Calculated properties

| compound | symmetry | case | method | result |
|---|---|---|---|---|
| Ni2AuSn | Fm-3m | - | PBEsol | min. optical phonon freq. at Γ (imag. as negative) 136.1 cm-1 |
| scandium aluminate | R3c, no. 161 | under biaxial strain of +3% in the (0001) plane | SevenNet-0 (machine-learned potential) | min. optical phonon freq. at Γ (imag. as negative) 213.8 cm-1 |
| Mg2AsBr | R3m, no. 160 | P = 4 GPa | PET-OMat-S (machine-learned potential) | min. optical phonon freq. at Γ (imag. as negative) 41.22 cm-1 |
| ZrGeTe | P4/nmm, no. 129 | +1.2% uniaxial strain parallel to [001] | LDA | min. optical phonon freq. at Γ (imag. as negative) 96.38 cm-1 |
| chalcopyrite CuGaSe2 | I-42d | at 6 GPa | SevenNet-0 (machine-learned potential) | min. optical phonon freq. at Γ (imag. as negative) 32.63 cm-1 |
| InNbCS | R3m, no. 160 | - | PET-OMat-S (machine-learned potential) | min. optical phonon freq. at Γ (imag. as negative) 55.33 cm-1 |
| La2CdSnO6 | P4/mmm, no. 123 | - | MACE-MPA-0 (machine-learned potential) | min. optical phonon freq. at Γ (imag. as negative) -199.2 cm-1 |
| alpha-cobalt | P63/mmc, no. 194 | - | PBE | min. optical phonon freq. at Γ (imag. as negative) 152.7 cm-1 |
| Cr3Si-type V3As | - | under biaxial strain of +1.5% in the (110) plane | PBEsol | min. optical phonon freq. at Γ (imag. as negative) 146.1 cm-1 |
| Pb4SnSe3Te2 | Cm, no. 8 | - | PET-OMAD-S (machine-learned potential) | min. optical phonon freq. at Γ (imag. as negative) 26.57 cm-1 |
| NbTiSi4 | F222, no. 22 | - | PET-OMat-S (machine-learned potential) | min. optical phonon freq. at Γ (imag. as negative) 192.2 cm-1 |
| PbTi2SnO6 | P4/mmm, no. 123 | - | MACE-MPA-0 (machine-learned potential) | min. optical phonon freq. at Γ (imag. as negative) -182.6 cm-1 |
| GaAlSe3 | R-3, no. 148 | - | LDA | min. optical phonon freq. at Γ (imag. as negative) 65.31 cm-1 |
| 1T-platinum diselenide | P-3m1, no. 164 | [1-100]–[0001] shear strain: +0.75% | rev-vdW-DF2 | min. optical phonon freq. at Γ (imag. as negative) 164.2 cm-1 |
| Sc2In2YN5 | R3m, no. 160 | - | PET-OMat-S (machine-learned potential) | min. optical phonon freq. at Γ (imag. as negative) 77.10 cm-1 |
| Sc3InN4 | R-3m, no. 166 | - | PBEsol | min. optical phonon freq. at Γ (imag. as negative) 109.3 cm-1; mean electronic dielectric constant ε_∞ 10.05; polarization-averaged long-wavelength refractive index 3.171 |
| AgCNS | P63mc, no. 186 | - | PBEsol | min. optical phonon freq. at Γ (imag. as negative) 14.87 cm-1 |
| Ga6PAs5 | P3m1 | - | SevenNet-l3i5 (machine-learned potential) | min. optical phonon freq. at Γ (imag. as negative) 36.35 cm-1 |
| tetragonal WSi2 | I4/mmm | -0.5% biaxial strain in the (100) plane | revPBE | min. optical phonon freq. at Γ (imag. as negative) 255.8 cm-1 |
| cubic perovskite strontium titanate | - | - | PET-OMat-S (machine-learned potential) | min. optical phonon freq. at Γ (imag. as negative) -129.0 cm-1 |
| Al3GaP2As2 | Fmm2, no. 42 | - | PBE | min. optical phonon freq. at Γ (imag. as negative) 103.8 cm-1 |
| Gd2O2Se | I4/mmm | - | MACE-MPA-0+D3(BJ) (machine-learned potential) | min. optical phonon freq. at Γ (imag. as negative) 72.71 cm-1 |
| 1T-TiSe2 | P-3m1 | -3.6% biaxial strain in the (0001) plane, other dimensions held | PBE+D3(BJ) | min. optical phonon freq. at Γ (imag. as negative) 143.8 cm-1 |
| LaLuO3 | P3m1 | +1.5% biaxial strain in the (0001) plane, other dimensions held | PBEsol | min. optical phonon freq. at Γ (imag. as negative) 95.87 cm-1; mean electronic dielectric constant ε_∞ 4.580 |